ZnTe, gadolinium substitutional on zinc (Gd_Zn); r2SCAN+rVV10; Bader charge of the Gd atom in charge state +1: 1.71 e; Bader charge of the Gd atom in charge state -1: 1.59 e